First-principles data

short-circuited Ni(111)/wurtzite ZnO(0001)/Ni(111) capacitor, t_FE = 8 cation layers, Ni (FCC) strained to match the FE, single domain, abrupt metal/FE interfaces by LDA on r2SCAN+rVV10 geometries (remark: not checked against measurements; a band edge is near the Fermi level in r2SCAN+rVV10, so carriers may spill into the film) -> out-of-plane electric field in the film (negative when opposite to the polarization) 3.6 MV/cm